According to r²SCAN, (111) cleavage with Y replacing Ir atoms at the fracture plane in Ir (#225) (Y coverage 3.91 atoms nm⁻² or 1 per 4 primitive 1×1 cells of the plane, no net cell charge, cut through a 2.22 Å interlayer gap, Y embedded in the bulk before separation) has a net Bader charge of yttrium of 1.62 e, a minimum Y-Ir distance of 2.718 angstrom and a length increase ΔL perpendicular to the sheet of 0.20 angstrom.
At the r2SCAN ΔSCF on r2SCAN+rVV10 geometries level, a surface O atom (bonded to H, and to Si of the adsorbate; donating an H bond to O; 0.2 Å above the adsorbate-free surface's top heavy atom) beside reacted SiH2Cl2 (split into Cl2H2OSi (with OH from the slab, with no bond to the surface) and H (on Ge)) on Ge(100)-(2×1) slab with one OH at the same end of every dimer in a row and one H at the opposite end (coverage = 0.78/nm2) (remark: its lab check passed, but had no case like this; other products may be lower) shows an O 1s core-level binding energy (CLBE, from the surface's pre-adsorption vacuum level, aligned to one measured peak) of 536.89 eV.
At the DD-PBE0 on HSE06 geometries level, interstitial Mo in alpha-Al2O3 (R-3c) (charge +2, spin 1, about S6 symmetry, nucleus: O with 4 Al at 1.87 to 1.97 Å, 4.25 Å from the atom with the most spin, mean of 6 alike) shows a ¹⁷O Fermi contact term of -0.47 MHz, a ¹⁷O dipolar hyperfine coupling T (A∥ = a_iso + 2T) of -0.22 MHz, a nuclear quadrupole coupling constant of ¹⁷O of 2.25 MHz and an integrated spin magnetization in the atom's Voronoi volume of 0.001 electrons.
At the r²SCAN level, an O atom (neighbours Ga at 1.87 Å (which has 4 O), Ga at 1.88 Å (2 O), Zn at 1.98 Å (4 O); 2.81 Å from the defect) at an O vacancy with one H 2.8 Å away (charge 0; as H on metal; the missing O was bonded to 2 In and 1 Ga; the metals nearest to the vacant site are Ga at 1.8 Å, Ga at 2.3 Å, In at 2.4 Å, Zn at 2.5 Å and In at 2.9 Å) in non-crystalline In–Ga–Zn oxide with [In]:[Ga]:[Zn] = 4:2:3 (remark: a learned potential made the glass; it may ionize in a larger cell; this form is never the stable one in HSE06) shows a s-like net spin within the atom's PAW radius of 0.006 electrons and a p contribution to the atom's net spin in its projector augmented-wave (PAW) sphere of 0.042 electrons.